DFT-r2SCAN run on Mn3In5O12 (space group P-6m2) finished: theoretical band-gap energy = 0.00 eV
r²SCAN+rVV10 run on orthorhombic lithium barium copper telluride Li3BaCuTe3 (space group #25) finished: mass per unit volume = 5.03 g/cm³, ΔE vs. competing phases = 47 meV per atom, cohesive energy = 3.50 eV atom⁻¹
DFT-r2SCAN run on cubic ytterbium molybdenum nitride Yb2MoN4 (space group #227) finished: maximum local magnetic moment = 0.78 μB, μ0M = 0.00 T, magnitude of the spin polarisation P at the Fermi energy = 0.00 %, E(lowest non-FM order) − E(FM) = -10 meV per magnetic atom
DFT-r2SCAN run on tetragonal tungsten germanide WGe2(103) (space group #139) finished: surface formation energy = 1.77 J m-2